Crystal  Space group  Method  Mixing energy relative to Ga3NSb2 and Ga3PSb2 in the I-4m2 structure [meV atom⁻¹]
orthorhombic Ga6PNSb4  C222, #21  HSE06  -21.84